Calculated properties

At the HSE06 level, ThMo6Se2S6 (P-1) shows a calculated electronic band gap of 1.3 eV.
At the perturbation theory (r2SCAN) level, Ca₃La₇Ce₃N₁₃ (R3) (temperature: 600, bands: hse06, carriers: electrons, doping: 19) shows a high-frequency dielectric constant used as input to AMSET of 9.0.